{"compound": "Pt5Pb3", "space_group": "Cmmm", "system": "in the Rh5Pb3 lattice", "method": "r²SCAN", "electronic DOS in a window of about ±0.2 eV centered on the Fermi energy [states/eV per atom]": 0.568}